CrB-type YSi in Cmcm, (101) top surface, current in that plane and perpendicular to [10-1], single crystal with fully diffuse surfaces by r2SCAN + a Boltzmann size-effect model (remark: not checked against measurements; its bulk resistivity comes from a calculation that missed its lab check) => 295 K resistivity of a 5 nm-thick film 86.9 micro-ohm cm, 295 K resistivity of a 10 nm-thick film 61.3 micro-ohm cm, 295 K resistivity of a 20 nm-thick film 48.7 micro-ohm cm
bare (0001) face of ruthenium, dicarbonyl(cyclopentadienyl)(ethyl)ruthenium adsorbed on a full inhibitor layer of acetic acid (bound by AcOH → C2H3O2* + ½ H2; 7.6 per nm²), less one molecule per cell,, 1.57 nm² of surface per supercell by r2SCAN+rVV10 (remark: not checked against measurements) => adsorption energy of the intact molecule, negative when bound -0.51 eV
structurally amorphous Mo65Al35, from a melt-quench simulation by PBEsol (remark: a learned potential made the glass) => separation of the closest pair of Al atoms 2.46 Å, min. Al-to-Mo NN distance 2.48 Å, separation of the closest pair of Mo atoms 2.39 Å
titanium nitride (TiN) in Fm-3m, (501) slab, stepped surface with (100) terraces, unreconstructed by LDA on rescaled PBEsol geometries (remark: not checked against measurements) => work function 3.29 eV [observed: TiN (Fm-3m): work function = 3.74 eV]
MoO(acac)* → Mo(acac)* + O* on the Mo(321) surface, acac: acetylacetonate by RPBE//rev-vdW-DF2 (remark: the barrier may be far too high, as the path may not begin at the reactant's lowest pose) => activation energy from the adsorbed reactant 1.13 eV
amorphous indium gallium zinc oxide with an atomic ratio of In:Ga:Zn = 1:3:2, O atom (bonded to 1 In and 2 Ga; 3.57 Å from the defect) at interstitial H (charge +1; as a hydroxyl; nearest metals Zn at 2.4 Å, In at 2.5 Å, In at 2.8 Å, Ga at 2.9 Å and Zn at 2.9 Å) by r2SCAN (remark: not checked against measurements; a learned potential made the glass; without the cell's charged background, about 0.2 eV higher per unit of positive charge; with the core hole its sign may differ) => O 1s XPS binding energy shift (initial-state approximation) referenced to the mean of all O sites in the defect-free film -0.61 eV, ΔEB(O 1s, initial state) with respect to the same site in the defect-free cell 0.12 eV
bare Co(0001), ordered monolayer of the sulfonic acid C8H18O3S (R-SO3H → RSO3* + ½ H2, R = octyl), 4.76 molecules per nm², 1 per cell by BEEF-vdW on rev-vdW-DF2 geometries (remark: not checked against measurements) => energy change per molecule on reaction of the gas with the uncoated surface (negative if energy is released) -1.33 eV, work function of the surface without the monolayer 5.14 eV
Si(100)-(2×1) surface with every surface dimer terminated by one Cl per atom, etch step (*Ge)(*Si)(*SiCl)SiCl + HCl(g) → (*Ge)(*Si)SiCl2 + *SiHCl (HCl breaking the Si-Si dimer bond; Ge in place of one of the site's Si neighbours), periodic surface cell, 1.18 nm² in area by ωB97M-V//r2SCAN+rVV10 (remark: not checked against measurements) => energy of adsorption before the reaction step (negative if bound) -0.15 eV, energy change from the separated reactants to the product -0.22 eV
bare Cu(111), bis(ethylcyclopentadienyl)ruthenium adsorbed on a full inhibitor layer of iodoethane (bound by EtI → C2H5* + I*; 2.7 per nm²), 1.48 nm² cell by r2SCAN+rVV10 => shortest distance from the molecule's H to an inhibitor's I 3.04 Å, height of the precursor Ru atom above the topmost heavy atom of the undisturbed layer 3.6 Å, net Bader charge on the adsorbed molecule -0.03 e
the reaction Ni(Me-amd)* → Ni* + Me-amd* on Ni/Si-terminated NiSi(111), Me-amd: N,N'-dimethylacetamidinate by RPBE//rev-vdW-DF2 (remark: this method puts whole depositions too far uphill) => ΔE_rxn (species adsorbed separately) 0.15 eV
zinc blende AlN with Mg on 4.17% of the cation sites and Ta on 2.08% of the cation sites, stress-free, one quasi-random Al45Mg2TaN48 cell by HSE06 on r2SCAN+rVV10 geometries (remark: not checked against measurements) => ΔEv relative to wurtzite (anion alignment) 0.61 eV, conduction band minimum relative to that of the wurtzite phase, anion-aligned -0.47 eV
amorphous AlN, reaction Al-N + NH3 → Al-NH2 + H-N of one molecule with one Al-N bond, at one 1.86 Å bond picked for a low transition state, with the attacked Al bonded to 4 N, and the leaving N to 4 Al at angles of 86°, 107° and 162° to the bond by r2SCAN+rVV10 (remark: barely checked against measurements; a learned potential made the glass; other bonds change too; probably about 0.2 eV too low, to judge by coupled cluster on molecules; the search is unsure in glasses with a metal; includes the molecule's move from another atom, where it may react more easily; next to no barrier is left with zero-point energy; the attacked bond doesn't fully break) => transition-state energy above the molecule's lowest state beside the bond 0.11 eV